RuP2O7 [P21]
functional: DFT-r2SCAN
computed Eg^dir: 0.67 eV

Hg3O [P42/ncm]
functional: r²SCAN+rVV10
magnetic moment per atom: 0.00 μB per atom

BiTeCl (bismuth tellurochloride) [Amm2]
functional: r²SCAN+D4
magnetic moment per atom: 0.00 μB per atom

Al3PS3 [Pc]
functional: r²SCAN+rVV10
density: 2.33 g/cm³
energy above the convex hull of competing phases: 33 meV per atom
cohesive energy per atom: 4.51 eV atom⁻¹

Li3AgTe2 [Pn-3m]
functional: DFT-HSE06
computed energy gap: 1.85 eV

Cu3Mo2Cl9 [P1]
functional: r²SCAN+rVV10
magnetic moment per atom: 0.00 μB per atom

Sr2PaN2 [P-3m1]
functional: vdW-DF-cx
energy above the convex hull of competing phases: 99 meV per atom
total DOS at the Fermi energy: 0.81 per eV per atom

MnSiF6 [R-3]
functional: PBE+U
volume: 13.2 Å³ per atom

SrEu2F6 [Immm]
functional: DFT-r2SCAN
remark: the magnetic order is undecided
magnetic moment per atom: 1.56 μB per atom

BaCaDy2Se4S [Cmcm]
functional: DFT-PBE
formation enthalpy: -2.02 eV atom⁻¹

NiRh2O6 [P42/mnm]
functional: r²SCAN+U
density: 6.59 g/cm³
total DOS at the Fermi energy: 0.47 per eV per atom

MnPO4 (manganese(III) phosphate) [C2/c]
functional: r²SCAN+U+rVV10
formation enthalpy: -2.25 eV atom⁻¹

Sc3ZrAl2Si4 [Amm2]
functional: DFT-PBE
formation enthalpy: -0.70 eV atom⁻¹

YbOCl [R-3m], U: 5, valence: 3
functional: r²SCAN+U, with Yb³⁺ and U = 5 eV
position of the highest occupied 4f level (r2SCAN+U): -3.2 eV
position of the lowest unoccupied 4f level (r2SCAN+U): 2.8 eV

YHf2TiN4 [P63/mmc]
functional: DFT-r2SCAN
magnetic moment per atom: 0.00 μB per atom

Zr2AsTe2 [R-3m]
functional: r²SCAN+rVV10
magnetic moment per atom: 0.00 μB per atom